DFT results

RbCdBr2F [P21/m]; r2SCAN+rVV10 shifted to the HSE06 gap; zero-frequency electronic refractive index: 1.78; high-frequency dielectric constant: 3.17; index of refraction at 589 nm: 1.82; long-wavelength birefringence: 0.077; refractive-index anisotropy at 589 nm: 0.088; ν$_d$: 30
Tl$_4$PuO$_5$ [#87]; r2SCAN shifted to the HSE06 gap; zero-frequency electronic refractive index: 2.52; high-frequency dielectric constant: 6.35; index of refraction at 589 nm: 2.69; long-wavelength birefringence: 0.115; refractive-index anisotropy at 589 nm: 0.177; direct optical absorption onset E$_{onset}$ at 1 μm⁻¹: 2.02 eV
Ni$_2$UO$_2$(PO$_4$)$_2$ [#12]; r2SCAN+U shifted to the HSE06 gap; zero-frequency electronic refractive index: 1.86; high-frequency dielectric constant: 3.45; index of refraction at 589 nm: 1.90; long-wavelength birefringence: 0.121; refractive-index anisotropy at 589 nm: 0.125; ν$_d$: 25
Sr$_4$F$_9$ [#139]; r2SCAN shifted to the HSE06 gap; zero-frequency electronic refractive index: 1.78; high-frequency dielectric constant: 3.17; index of refraction at 589 nm: 2.05; long-wavelength birefringence: 0.480; refractive-index anisotropy at 589 nm: 1.428; direct optical absorption onset E$_{onset}$ at 1 μm⁻¹: 1.68 eV
RuK2RbO4 [I-4]; r2SCAN shifted to the HSE06 gap; zero-frequency electronic refractive index: 1.83; high-frequency dielectric constant: 3.35; index of refraction at 589 nm: 1.97; long-wavelength birefringence: 0.192; refractive-index anisotropy at 589 nm: 0.307; direct optical absorption onset E$_{onset}$ at 1 μm⁻¹: 2.35 eV
K(NH$_3$)$_2$Br [#15]; r2SCAN+rVV10 shifted to the HSE06 gap; zero-frequency electronic refractive index: 1.59; high-frequency dielectric constant: 2.52; index of refraction at 589 nm: 1.61; long-wavelength birefringence: 0.037; refractive-index anisotropy at 589 nm: 0.041; ν$_d$: 42
Na2HgMnBr6 [R3]; r2SCAN+U+rVV10 shifted to the HSE06 gap; zero-frequency electronic refractive index: 2.00; high-frequency dielectric constant: 4.02; index of refraction at 589 nm: 2.12; long-wavelength birefringence: 0.005; refractive-index anisotropy at 589 nm: 0.019; direct optical absorption onset E$_{onset}$ at 1 μm⁻¹: 2.97 eV
Tl$_4$WF$_7$ [#12]; r2SCAN+U shifted to the HSE06 gap; zero-frequency electronic refractive index: 1.95; high-frequency dielectric constant: 3.79; index of refraction at 589 nm: 2.06; long-wavelength birefringence: 0.096; refractive-index anisotropy at 589 nm: 0.130; direct optical absorption onset E$_{onset}$ at 1 μm⁻¹: 2.38 eV
Tl2OsCl6 [C2/m]; r2SCAN+rVV10 shifted to the HSE06 gap; zero-frequency electronic refractive index: 2.27; high-frequency dielectric constant: 5.16; index of refraction at 589 nm: 2.20; long-wavelength birefringence: 0.179; refractive-index anisotropy at 589 nm: 0.557; direct optical absorption onset E$_{onset}$ at 1 μm⁻¹: 1.48 eV
Ca(OH)2 [P-3m1]; r2SCAN+rVV10 shifted to the HSE06 gap; zero-frequency electronic refractive index: 1.59; high-frequency dielectric constant: 2.51; index of refraction at 589 nm: 1.60; long-wavelength birefringence: 0.015; refractive-index anisotropy at 589 nm: 0.021; ν$_d$: 59; vs lab value: refractive index = 1.575 (portlandite, at 589 nm), size of the birefringence = 0.029 (portlandite, optically negative)
K$_2$EuWO$_4$(PO$_4$) [#73]; r2SCAN shifted to the HSE06 gap; zero-frequency electronic refractive index: 1.66; high-frequency dielectric constant: 2.75; index of refraction at 589 nm: 1.68; long-wavelength birefringence: 0.057; refractive-index anisotropy at 589 nm: 0.072; ν$_d$: 36
K$_5$NpO$_6$ [#12]; r2SCAN shifted to the HSE06 gap; zero-frequency electronic refractive index: 1.79; high-frequency dielectric constant: 3.21; index of refraction at 589 nm: 1.84; long-wavelength birefringence: 0.013; refractive-index anisotropy at 589 nm: 0.015; ν$_d$: 23
RbLa$_2$Ti$_2$TaO$_{10}$ [#99]; r2SCAN shifted to the HSE06 gap; zero-frequency electronic refractive index: 2.04; high-frequency dielectric constant: 4.16; index of refraction at 589 nm: 2.09; long-wavelength birefringence: 0.063; refractive-index anisotropy at 589 nm: 0.062; ν$_d$: 31
AgSbSeS [#160]; r2SCAN+rVV10 shifted to the HSE06 gap; zero-frequency electronic refractive index: 3.13; high-frequency dielectric constant: 9.81; index of refraction at 589 nm: 4.77; long-wavelength birefringence: 0.446; refractive-index anisotropy at 589 nm: 1.769; direct optical absorption onset E$_{onset}$ at 1 μm⁻¹: 1.93 eV
SrGeV$_2$O$_8$ [#15]; r2SCAN shifted to the HSE06 gap; zero-frequency electronic refractive index: 1.95; high-frequency dielectric constant: 3.80; index of refraction at 589 nm: 2.00; long-wavelength birefringence: 0.073; refractive-index anisotropy at 589 nm: 0.076; ν$_d$: 27
fluorite-type strontium chloride [#225]; r2SCAN+rVV10 shifted to the HSE06 gap; zero-frequency electronic refractive index: 1.69; high-frequency dielectric constant: 2.87; index of refraction at 589 nm: 1.71; ν$_d$: 50; direct optical absorption onset E$_{onset}$ at 1 μm⁻¹: 7.16 eV; calculated blueshift of the absorption onset from the bandgap: 0.50 eV; vs lab value: refractive index = 1.65 (at 589 nm), electronic permittivity = 2.72 (fluorite, low temperature)
BiSF [#186]; r2SCAN shifted to the HSE06 gap+SOC; zero-frequency electronic refractive index: 2.72; high-frequency dielectric constant: 7.42; index of refraction at 589 nm: 3.25; long-wavelength birefringence: 0.069; refractive-index anisotropy at 589 nm: 0.293; direct optical absorption onset E$_{onset}$ at 1 μm⁻¹: 2.04 eV
ferroelectric strontium bismuth tantalate; r2SCAN shifted to the HSE06 gap; zero-frequency electronic refractive index: 2.20; high-frequency dielectric constant: 4.85; index of refraction at 589 nm: 2.27; long-wavelength birefringence: 0.018; refractive-index anisotropy at 589 nm: 0.020; ν$_d$: 26; vs lab value: electronic permittivity = 5.3; SrBi2Ta2O9 (Cmc21): refractive index = 2.25 (film, at 1064 nm)
RbIn$_2$TaBr$_8$ [#10]; r2SCAN+rVV10 shifted to the HSE06 gap; zero-frequency electronic refractive index: 2.67; high-frequency dielectric constant: 7.12; index of refraction at 589 nm: 1.42; long-wavelength birefringence: 1.098; refractive-index anisotropy at 589 nm: 1.388; direct optical absorption onset E$_{onset}$ at 1 μm⁻¹: 1.07 eV
Li$_3$IBr$_2$ [#44]; r2SCAN+rVV10 shifted to the HSE06 gap; zero-frequency electronic refractive index: 1.73; high-frequency dielectric constant: 2.99; index of refraction at 589 nm: 1.76; long-wavelength birefringence: 0.001; refractive-index anisotropy at 589 nm: 0.001; ν$_d$: 34
Rb$_5$OBrCl$_2$ [#71]; r2SCAN+rVV10 shifted to the HSE06 gap; zero-frequency electronic refractive index: 1.58; high-frequency dielectric constant: 2.51; index of refraction at 589 nm: 1.62; long-wavelength birefringence: 0.019; refractive-index anisotropy at 589 nm: 0.024; direct optical absorption onset E$_{onset}$ at 1 μm⁻¹: 2.84 eV
Ba$_4$Ta$_2$WO$_{12}$ [#160]; r2SCAN shifted to the HSE06 gap; zero-frequency electronic refractive index: 2.09; high-frequency dielectric constant: 4.37; index of refraction at 589 nm: 2.14; long-wavelength birefringence: 0.087; refractive-index anisotropy at 589 nm: 0.094; ν$_d$: 31
BiMgO3 [P21/c]; r2SCAN shifted to the HSE06 gap; zero-frequency electronic refractive index: 2.29; high-frequency dielectric constant: 5.25; index of refraction at 589 nm: 2.51; long-wavelength birefringence: 0.159; refractive-index anisotropy at 589 nm: 0.293; direct optical absorption onset E$_{onset}$ at 1 μm⁻¹: 2.74 eV
beta-copper(I) iodide [#164]; r2SCAN shifted to the HSE06 gap+SOC; zero-frequency electronic refractive index: 2.32; high-frequency dielectric constant: 5.39; index of refraction at 589 nm: 2.44; long-wavelength birefringence: 0.070; refractive-index anisotropy at 589 nm: 0.082; direct optical absorption onset E$_{onset}$ at 1 μm⁻¹: 2.94 eV; vs lab value: CuI (marshite, F-43m): refractive index = 2.345 (at 589 nm); CuI (zincblende, F-43m): electronic permittivity = 5.5
Rb$_3$CrF$_6$ [#225]; r2SCAN+U shifted to the HSE06 gap; zero-frequency electronic refractive index: 1.45; high-frequency dielectric constant: 2.10; index of refraction at 589 nm: 1.46; ν$_d$: 86; direct optical absorption onset E$_{onset}$ at 1 μm⁻¹: 8.63 eV; calculated blueshift of the absorption onset from the bandgap: 2.59 eV
ZnF2 [Pbcn]; r2SCAN shifted to the HSE06 gap; zero-frequency electronic refractive index: 1.51; high-frequency dielectric constant: 2.28; index of refraction at 589 nm: 1.52; long-wavelength birefringence: 0.013; refractive-index anisotropy at 589 nm: 0.013; ν$_d$: 87; vs lab value: ZnF2 (rutile, P42/mnm): refractive index = 1.497 (single crystal)
HoPSe$_2$S$_2$ [#2]; r2SCAN+rVV10 shifted to the HSE06 gap; zero-frequency electronic refractive index: 2.44; high-frequency dielectric constant: 5.97; index of refraction at 589 nm: 2.58; long-wavelength birefringence: 0.173; refractive-index anisotropy at 589 nm: 0.214; direct optical absorption onset E$_{onset}$ at 1 μm⁻¹: 2.95 eV
KAlP [#12]; r2SCAN shifted to the HSE06 gap; zero-frequency electronic refractive index: 2.67; high-frequency dielectric constant: 7.12; index of refraction at 589 nm: 3.07; long-wavelength birefringence: 0.261; refractive-index anisotropy at 589 nm: 0.591; direct optical absorption onset E$_{onset}$ at 1 μm⁻¹: 2.18 eV
LaTmS$_3$ [#11]; r2SCAN shifted to the HSE06 gap; zero-frequency electronic refractive index: 2.56; high-frequency dielectric constant: 6.54; index of refraction at 589 nm: 2.75; long-wavelength birefringence: 0.016; refractive-index anisotropy at 589 nm: 0.026; direct optical absorption onset E$_{onset}$ at 1 μm⁻¹: 2.41 eV
BaMg(SO$_4$)$_2$ [#148]; r2SCAN shifted to the HSE06 gap; zero-frequency electronic refractive index: 1.64; high-frequency dielectric constant: 2.70; index of refraction at 589 nm: 1.66; long-wavelength birefringence: 0.021; refractive-index anisotropy at 589 nm: 0.022; ν$_d$: 83
sodium bismuth sulfide [#166]; r2SCAN shifted to the HSE06 gap; zero-frequency electronic refractive index: 2.87; high-frequency dielectric constant: 8.22; index of refraction at 589 nm: 3.22; long-wavelength birefringence: 0.225; refractive-index anisotropy at 589 nm: 0.326; direct optical absorption onset E$_{onset}$ at 1 μm⁻¹: 2.56 eV
K$_2$SrBr$_4$ [#55]; r2SCAN+rVV10 shifted to the HSE06 gap; zero-frequency electronic refractive index: 1.66; high-frequency dielectric constant: 2.77; index of refraction at 589 nm: 1.69; long-wavelength birefringence: 0.005; refractive-index anisotropy at 589 nm: 0.005; ν$_d$: 38